clean (0001)-oriented α-Al2O3 surface, intact adsorbed NH, adsorbed at a surface density of 0.73 × 10¹⁴ per cm² by r2SCAN on r2SCAN+rVV10 geometries → vacuum-level shift upon adsorption (vs. the adsorbate-free surface) 0.08 eV
H-covered AlN(000-1), reaction NH2(g) + H* → NH3(g) (abstraction by a radical) at a surface N atom, top layer 75% H-covered, surface cell of 1.00 nm² by r2SCAN+rVV10 (remark: its k-points omit Γ, so the gap may be too wide) → lowest unoccupied orbital energy of the slab on the vacuum scale after the step, once any gaseous product has left -3.88 eV